Calculated properties

Ge₂Sc₂Te₅ (P-3m1, no. 164), point defect Ga_Ge, 1 of 8 replaced by DFT (r2SCAN) (remark: doubtful: it includes the strain energy of another functional's geometry) → energy of substitution -0.35 eV
Mg₂Pt (Fm-3m, no. 225), point defect Cd_Mg, 1 of 16 replaced by PET-OMAD-S (machine-learned potential) → energy of substitution 0.46 eV
demicheleite-(Br) (bismuth sulfobromide), point defect Hf_Bi, 1 of 8 replaced by PBE+D3(BJ) → energy of substitution -1.62 eV
Mg3BN3 (P63/mmc), Zn substituting for B, 1 in 8 by DFT-LDA (remark: doubtful: it includes the strain energy of another functional's geometry) → energy of substitution 3.50 eV
TaNbN (P4/nmm), S substituting for N, 1 in 8 by DFT (PBEsol) → energy of substitution 2.21 eV
ordered Mg₀.₅Zn₀.₅O (R-3m, no. 166), point defect In_Mg, in-plane biaxial strain of -1.6%, (0001) orientation (pseudocubic {111}), 1-in-7 substitution by DFT (PBE) → energy of substitution 5.01 eV
ordered Ge₀.₂Si₀.₈C (P3m1, no. 156), point defect Ga_Si (site 2 of 4), 1 of 16 replaced by PET-MAD-S 1.6 (machine-learned potential) → energy of substitution 1.86 eV
hafnium oxide (Pca2₁, no. 29), point defect Nb_Hf, 1 of 8 replaced by DFT (PBE) (remark: doubtful: it includes the strain energy of another functional's geometry) → energy of substitution 4.06 eV